a-InGaZnO4 model prepared by cooling at 3 K/ps, Ga atom (bonded to 4 O; 1.85 Å from the defect) at an O vacancy (charge +2; the missing O was bonded to 2 Ga and 1 Zn; nearest metals Ga at 1.9 Å, Zn at 1.9 Å, Ga at 2.0 Å, Zn at 3.2 Å and Zn at 3.3 Å)
functional: DFT (r2SCAN)
remark: such values missed their lab check; a learned potential made the glass; the sign means little, as η is near 1
quadrupole coupling C_Q of ⁷¹Ga: 14.9 MHz
field-gradient asymmetry η: 0.92